DFT results

With transition-state theory on RPBE//r²SCAN+rVV10, we obtain for the etch step NF3(g) → 2 F (each on 1 Zr) + F (on 2 Zr) + N (on 1 O), which forms NO, where the NO is held as a cation (NF3 breaking its N-F bond) on bare monoclinic ZrO2(-111) (1.33 nm² cell) (remark: not checked against measurements) a log10 of the rate of crossing the barrier in s⁻¹ (from the gas at 1 Torr, per free site, 25 °C) of -7.8, a log10 of the rate of crossing the barrier in s⁻¹ (from the gas at 1 Torr, per free site, 250 °C) of -3.8 and a log10 of the rate of crossing the barrier in s⁻¹ (from the gas at 1 Torr, per free site, 600 °C) of -1.4.

With r²SCAN+rVV10, we obtain for one NH3 molecule in hydrogenated amorphous silicon carbon nitride (SiCN:H) with 39 at.% H (model composition Si36N22C28H54) (at one cell's lowest site, centred 2 Å from the nearest atom of the undisturbed glass, closest contact N to H 1.91 Å, at rest) (remark: the glass is a bond-switching model) a Bader charge of the molecule of 0.02 e, a longest bond length in the molecule of 1.023 Å, a largest displacement of an atom of the glass of 0.58 Å and a strain energy of the glass of 0.08 eV.